Task: estimate the r²SCAN result for monoclinic Ba-Ag-Zn compound Ba3Ag2Zn4 in C2/m, No. 12.
Answer: ε_2 at 0.5 eV excluding the intraband (Drude) term 70, ε_2 at 0.75 eV excluding the intraband (Drude) term 45, ε_2 at 1 eV excluding the intraband (Drude) term 38, ε_2 at 1.25 eV excluding the intraband (Drude) term 25, ε_2 at 1.5 eV excluding the intraband (Drude) term 14 and ε_2 at 2 eV excluding the intraband (Drude) term 8.6

Q: What does r²SCAN give for hexagonal CuPtIrMg3Y3 in P-6, No. 174?
A: The ε_2 at 3 eV excluding the intraband (Drude) term is 10 and the ε_2 at 5 eV excluding the intraband (Drude) term is 4.7.

Q: What does r²SCAN give for orthorhombic SrNbO3 (strontium niobium oxide) in Pnma, No. 62?
A: The ε_2 at 3 eV excluding the intraband (Drude) term is 0.49 and the ε_2 at 5 eV excluding the intraband (Drude) term is 1.4.

Task: estimate the r²SCAN result for SrGa3Ge in I4mm.
Answer: ε_2 at 3 eV excluding the intraband (Drude) term 20 and ε_2 at 5 eV excluding the intraband (Drude) term 6.2

Q: What does r2SCAN+rVV10 give for monoclinic ordered Sr0.5Ca0.5Bi2 in Pm, No. 6?
A: The ε_2 at 3 eV excluding the intraband (Drude) term is 10 and the ε_2 at 5 eV excluding the intraband (Drude) term is 5.3.

Q: What does r²SCAN give for tetragonal Sr-Ir-Pd-Ga compound SrIrPdGa2 in I-4m2, No. 119?
A: The ε_2 at 0.5 eV excluding the intraband (Drude) term is 46, the ε_2 at 0.75 eV excluding the intraband (Drude) term is 35, the ε_2 at 1 eV excluding the intraband (Drude) term is 27, the ε_2 at 1.25 eV excluding the intraband (Drude) term is 21, the ε_2 at 1.5 eV excluding the intraband (Drude) term is 21 and the ε_2 at 2 eV excluding the intraband (Drude) term is 21.

Task: estimate the r²SCAN result for tetragonal Ru-Au-Ga compound Ru2AuGa3 in P4/mmm, No. 123.
Answer: ε_2 at 0.5 eV excluding the intraband (Drude) term 32, ε_2 at 0.75 eV excluding the intraband (Drude) term 26, ε_2 at 1 eV excluding the intraband (Drude) term 24, ε_2 at 1.25 eV excluding the intraband (Drude) term 16, ε_2 at 1.5 eV excluding the intraband (Drude) term 18 and ε_2 at 2 eV excluding the intraband (Drude) term 17

Q: What does r2SCAN+rVV10 give for monoclinic Bi2La4AsN2 in C2/m, No. 12?
A: The ε_2 at 3 eV excluding the intraband (Drude) term is 9.7 and the ε_2 at 5 eV excluding the intraband (Drude) term is 7.3.

Q: What does r²SCAN give for tetragonal Mg-Zn-Ga compound Mg2ZnGa in P4/mmm, No. 123?
A: The ε_2 at 0.5 eV excluding the intraband (Drude) term is 63, the ε_2 at 0.75 eV excluding the intraband (Drude) term is 36, the ε_2 at 1 eV excluding the intraband (Drude) term is 24, the ε_2 at 1.25 eV excluding the intraband (Drude) term is 30, the ε_2 at 1.5 eV excluding the intraband (Drude) term is 22 and the ε_2 at 2 eV excluding the intraband (Drude) term is 12.

Task: estimate the r²SCAN result for tetragonal Y-Ru-Sn compound Y3Ru2Sn in P4/mmm, No. 123.
Answer: ε_2 at 0.5 eV excluding the intraband (Drude) term 13, ε_2 at 0.75 eV excluding the intraband (Drude) term 16, ε_2 at 1 eV excluding the intraband (Drude) term 35, ε_2 at 1.25 eV excluding the intraband (Drude) term 42, ε_2 at 1.5 eV excluding the intraband (Drude) term 24 and ε_2 at 2 eV excluding the intraband (Drude) term 16

Task: estimate the r²SCAN result for Y2NiSb in Amm2.
Answer: ε_2 at 0.5 eV excluding the intraband (Drude) term 25, ε_2 at 0.75 eV excluding the intraband (Drude) term 22, ε_2 at 1 eV excluding the intraband (Drude) term 17, ε_2 at 1.25 eV excluding the intraband (Drude) term 17, ε_2 at 1.5 eV excluding the intraband (Drude) term 19 and ε_2 at 2 eV excluding the intraband (Drude) term 17

Task: estimate the r²SCAN result for cubic Sc-Pd-Au-Al compound ScPdAuAl in F-43m, No. 216.
Answer: ε_2 at 0.5 eV excluding the intraband (Drude) term 75, ε_2 at 0.75 eV excluding the intraband (Drude) term 39, ε_2 at 1 eV excluding the intraband (Drude) term 37, ε_2 at 1.25 eV excluding the intraband (Drude) term 26, ε_2 at 1.5 eV excluding the intraband (Drude) term 13 and ε_2 at 2 eV excluding the intraband (Drude) term 5.5

Task: estimate the r²SCAN result for tetragonal ScSbSe in P4/nmm, No. 129.
Answer: ε_2 at 3 eV excluding the intraband (Drude) term 6.9 and ε_2 at 5 eV excluding the intraband (Drude) term 8.6

Q: What does r²SCAN give for hexagonal Sc-Ag-In compound ScAg2In in P6_3/mmc, No. 194?
A: The ε_2 at 0.5 eV excluding the intraband (Drude) term is 72, the ε_2 at 0.75 eV excluding the intraband (Drude) term is 33, the ε_2 at 1 eV excluding the intraband (Drude) term is 23, the ε_2 at 1.25 eV excluding the intraband (Drude) term is 14, the ε_2 at 1.5 eV excluding the intraband (Drude) term is 15 and the ε_2 at 2 eV excluding the intraband (Drude) term is 18.

Task: estimate the r²SCAN result for Sc6GeSb2Te3 in C2/m.
Answer: ε_2 at 3 eV excluding the intraband (Drude) term 11 and ε_2 at 5 eV excluding the intraband (Drude) term 7.6

Q: What does r²SCAN give for HfPd3 in R-3m?
A: The ε_2 at 0.5 eV excluding the intraband (Drude) term is 8.7, the ε_2 at 0.75 eV excluding the intraband (Drude) term is 9.6, the ε_2 at 1 eV excluding the intraband (Drude) term is 15, the ε_2 at 1.25 eV excluding the intraband (Drude) term is 18, the ε_2 at 1.5 eV excluding the intraband (Drude) term is 23 and the ε_2 at 2 eV excluding the intraband (Drude) term is 26.